Simulation summary

formula, system, method, remark, zero-point correction to the activation energy of permeation (from triplet S2 gas) [eV]
excess sulfur atom in a-Ta36Si14N50, average over structural realizations, DFT (r2SCAN), "not checked against measurements; a cell of the glass isn't fully settled; the settled glass's own saddles weren't calculated, which makes the barrier unsure; leaves out a cell with no converged saddle; a learned potential made the glass", 0.03